## single Ir atom on freestanding pristine monolayer GaSe, as adsorbed
r²SCAN+rVV10 results
remark: this method missed its lab check
distance from the sheet's mid-plane: 4.00 Å

## solid Ga(C6H14NS)2Cl (C6H14NS has SMILES CN(C)CC(C)(C)[S-]), molecular crystal, space group P212121, 4 formula units per primitive cell, hypothetical packing copied from the In analogue
PBE0-D4//rev-vdW-DF2 results
remark: the same calculation in rev-vdW-DF2 missed its lab check on differences between like compounds
static sublimation energy (no vibrations): 112.3 kJ/mol
sublimation enthalpy at 298 K (estimated as the static energy minus 2RT): 107.3 kJ/mol
D4 dispersion part of the static sublimation energy: 114.3 kJ/mol

## two-atom system of uncharged Kr and La in free space, energy: CM frame, scattering: classical, potential: repulsive part, state: lowest found
scalar-relativistic LDA results
remark: not checked against measurements
momentum-transfer cross section (at 100 eV): 5.72 Å²
momentum-transfer cross section (at 300 eV): 3.46 Å²
momentum-transfer cross section (at 1000 eV): 1.84 Å²
momentum-transfer cross section (at 3000 eV): 0.977 Å²

## gaseous Mn(OH)2, name: dihydroxomanganese
PBE0-D3(BJ)//ωB97X-D3(BJ) results
remark: not checked against measurements
vertical ionization energy: 9.70 eV
adiabatic ionization energy: 9.16 eV
vertical electron affinity: 0.52 eV
adiabatic electron affinity: 0.67 eV
anion vertical detachment energy: 0.79 eV

## Ge, substitutional As (AsGe), lowest formation energy configuration for each q
HSE06 hybrid DFT results
isotropic principal value of the elastic dipole (positive if it expands the crystal) (charge +1, Fermi level at the valence band top): 1.0 eV

## methylated amorphous SiO2 (a model of SiOCH), with 2.8 Si-CH3 and 1.4 OH per nm², reaction O-H* + Mo(C6H6)2 → O-Mo(C6H6)(C6H6·H)*, 1.45 nm² cell, gas at 10 Pa
transition-state theory on ωB97M-V//r²SCAN+rVV10 results
remark: r2SCAN+rVV10 missed its lab check on sticking probabilities; a lower path may exist; a structure isn't fully relaxed; one patch of a glass that a learned potential made; the slab may have a lower form
log10 of the forward rate per site in s⁻¹, ignoring the reverse reaction (250 °C): -9.9

## F* + Si2H6* → HF* + SiH3SiH2* on Si-terminated tetragonal MoSi2(112)
harmonic transition-state theory on rev-vdW-DF2 results
remark: this method missed its lab check on barriers; a lower path, on which other bonds change too, may exist
log10 of the forward rate constant in s⁻¹ (200 °C, per site at unit coverages): -6.8
log10 of the forward rate constant in s⁻¹ (300 °C, per site at unit coverages): -3.5
log10 of the forward rate constant in s⁻¹ (400 °C, per site at unit coverages): -1.2
log10 of the backward rate constant in s⁻¹ (300 °C, per site at unit coverages): 3.3

## Mo (Im-3m, #229), isotropic in-plane tensile strain, (100) orientation, out-of-plane lattice spacing optimized
r2SCAN meta-GGA results
volume change (at 9% biaxial strain): 11.1 %
volume change (at 9.5% biaxial strain): 10.9 %
volume change (at 10% biaxial strain): 9.8 %

## amorphous Ga-Zn oxide (Ga:Zn = 1:2), O atom (bonded to 1 Ga and 2 Zn; 3.11 Å from the defect) at an O vacancy holding one H (charge -1; as H on metal; the missing O was bonded to 2 Ga and 2 Zn; nearest metals Ga at 1.8 Å, Zn at 2.6 Å, Zn at 2.8 Å, Zn at 3.3 Å and Zn at 3.4 Å)
r2SCAN meta-GGA results
remark: not checked against measurements; a learned potential made the glass; metals trap two of the electrons, and in HSE06 such forms are almost never as stable as charge +1; includes a lasting rearrangement of the glass; without the cell's charged background, about 0.2 eV higher per unit of positive charge; with the core hole its sign may differ
initial-state O 1s binding-energy shift (relative to its element's mean in the defect-free film): -0.54 eV
initial-state O 1s binding-energy shift (relative to the same atom without the defect): -0.05 eV

## Y in place of Al at the 180° domain wall on (10-10) in wurtzite AlN, the zigzag inversion boundary IDB*, charge 0, one defect per 185 Å² of wall, wall moving held flat
HSE06 on r²SCAN+rVV10 geometries results
remark: not checked against measurements
barrier for the wall to step through the defect (easier direction): 5.866 eV
barrier for the wall to step through the defect (harder direction): 6.047 eV
highest overall climb for the wall to pass the defect (easier direction): 6.043 eV
highest overall climb for the wall to pass the defect (harder direction): 6.047 eV
barrier for the same area of wall without the defect: 5.947 eV

## an interstitial O2 molecule in amorphous InGaZnO4 (cooled at 3 K/ps), at a site beside a void where it rests at charge 0 as a triplet O2 molecule, with O bonded to Zn at 2.25 Å, and O bonded to In at 2.52 Å, Fermi level at the conduction band minimum, against O2 gas
HISS results
remark: a learned potential made the glass; not checked against measurements, and a related check on crystals missed; without dispersion; one site in one model
formation energy (charge 0): 1.26 eV
formation energy (charge -1): -0.20 eV
formation energy (charge -2): -1.12 eV

## aqueous etch step in which water breaks the Si-O bond of the Ti-silicate cluster Si(OH)3-OTi(OH)3 with the aid of H3PO4, 3 added explicit waters, c(etchant) = 1 mol/L, along the associative path
ωB97M-V/SMD//B3LYP-D4 results
remark: this method missed its lab check; the metal has fewer neighbors than in many solids, so may react far more easily than its film; the metal may hold too few waters; forms with a further bridge, which can be much lower, were left out
Gibbs energy barrier at 25 °C (largest rise from the reactants or any minimum reached first): 86.5 kJ/mol
log10 of the Eyring rate per bond in s⁻¹ (25 °C, 1 mol/L of etchant): -2.4

## the gas-phase reaction Pt(MeCp)(CH3)3 → Pt(MeCp)(CH2)(CH3) + CH4
CCSD(T)//PBE0-D3(BJ) results
remark: not checked against measurements
reaction enthalpy at 298 K: 77.5 kJ/mol

## gas-phase ion-pair formation e⁻ + AlF3(NHMe2) → AlF3⁻ + HNMe2⁺ + e⁻
PBE0-D3(BJ)//ωB97X-D3(BJ) results
remark: not checked against measurements
thermochemical threshold energy at 0 K: 8.90 eV

## two-atom system of uncharged Cl and Hg in free space, lowest of the calculated electronic states
scalar-relativistic r²SCAN results
highest occupied orbital energy (1.3 Å apart): -4.06 eV
highest occupied orbital energy (1.4 Å apart): -4.25 eV
highest occupied orbital energy (1.5 Å apart): -4.47 eV
highest occupied orbital energy (1.6 Å apart): -4.73 eV
highest occupied orbital energy (1.8 Å apart): -5.28 eV
highest occupied orbital energy (2 Å apart): -5.81 eV

## Cu substituting for Al at the Σ5 (310)[001] symmetric tilt grain boundary in CsCl-type NiAl, substituting on the most compressed Al site, one solute atom per 0.78 nm²
r2SCAN meta-GGA results
remark: not checked against measurements
segregation energy from a substitutional site in bulk NiAl (negative if bound): 0.17 eV

## hafnium interstitial near the interface between monoclinic HfO2(001) and amorphous SiO2, depth of 1.1 Å in amorphous SiO2 from interface 2, 5 O neighbor(s) in charge state +4, 6 O neighbor(s) in charge state -2
r2SCAN meta-GGA results
remark: one site in one model; includes a wider rearrangement of the stack; the defect moves or rebonds away from this site; not converged with the cell's size; the same calculation in HSE06 missed its lab check
transition level above valence band of monoclinic HfO2 (+4/+2): 2.43 eV

## non-crystalline Ga2O3, Ga atom (neighbours O at 1.84, 1.85 and 1.86 Å; nearest metal Ga at 2.94 Å; 1.66 Å from the defect) with the most spin in its sphere at an O vacancy (charge +1; the missing O was bonded to 3 Ga; nearest metals Ga at 1.7 Å, Ga at 1.8 Å, Ga at 2.1 Å, Ga at 3.1 Å and Ga at 3.1 Å)
r2SCAN meta-GGA results
remark: not checked against measurements; a learned potential made the glass; this method's Ga and In couplings were 30 to 70% too small in two measured radicals; the isotropic part lacks core polarization; this form is never the stable one in HSE06
isotropic ⁶⁹Ga hyperfine coupling: 2424 MHz
principal ⁶⁹Ga hyperfine value (smallest in size): 2353 MHz
principal ⁶⁹Ga hyperfine value (middle in size): 2354 MHz
principal ⁶⁹Ga hyperfine value (largest in size): 2564 MHz

## gas-phase dissociative electron attachment e⁻ + AsCl2(NHMe) → AsCl2⁻ + NHMe
ωB97M-V//ωB97X-D3(BJ) results
remark: not checked against measurements; a ground state's spin is unsure
thermochemical threshold energy at 0 K: 1.00 eV

## Ta2N (P-3m1), r2SCAN structure
r²SCAN with spin–orbit coupling results
product ρλ of resistivity and mean free path (constant mean free path, along a): 12.5 ×10⁻¹⁶ Ω m²
product ρλ of resistivity and mean free path (constant mean free path, along c): 7.91 ×10⁻¹⁶ Ω m²
product ρλ of resistivity and mean free path (constant mean free path, from the conductivity's mean over directions): 10.5 ×10⁻¹⁶ Ω m²

## bare TiN(100), reaction [C4H9S]* + WCl5 → Cl* + [C4H9S]WCl4 at a full inhibitor layer of butanethiol (bound by BuSH → C4H9S* + ½ H2; 5.6 per nm²), less one molecule per cell,, 1.78 nm² cell, gas at 10 Pa
transition-state theory on rev-vdW-DF2//r²SCAN+rVV10 results
remark: not checked against measurements; from a constrained structure, not a true saddle; its electronic state is in doubt; the reference layer relaxed to a lower form; the top may be a constrained point on the way into the layer; with estimated vibrations
Arrhenius activation energy of the reaction from the adsorbed state (400 °C): 1.17 eV
log10 of the rate constant of the reaction from the adsorbed state in s⁻¹ (400 °C): 3.4

## a-Si3N4 with 4.3 NH2/nm² and 4.3 NH/nm², reaction CHO2* + H* → HCOOH at a full inhibitor layer of HCOOH (bound by HCOOH + NH2* → CHO2* + NH3; 4.3 per nm²), 1.16 nm² periodic slab model
HSE06-D3(BJ)//r²SCAN+rVV10 results
remark: r2SCAN+rVV10 missed its lab check on layers' densities and losses; its edge-sharing tetrahedra may be unusually reactive; one patch of a glass that a learned potential made; the slab has a lower form
reaction energy (to the separated products): 4.78 eV

## partially Br-substituted Si(100)-(2×1):H (one H per dimer atom, 3.4 H nm⁻² exchanged for Br), removal of one surface atom as SiBr4(g), in-plane supercell area: 1.18 nm2
RPBE//r²SCAN+rVV10 results
remark: not checked against measurements; an upper bound
removal energy (at the easiest site found, with any ligands taken from the surface): 5.71 eV

## the aqueous oxidation of the Si-Si bond of Si(SiH3)F2-SiH3 (a cluster model of silicon) by H2O2 with NH3, 3 further explicit waters, etchant at 1 mol/L, its parts already together, multistep oxidation
r²SCAN-D4/SMD//B3LYP-D4 results
remark: this method missed its lab check; the change with temperature is unreliable
log10 of the Eyring rate per bond in s⁻¹ (80 °C, 1 mol/L of preassociated etchant): 8.5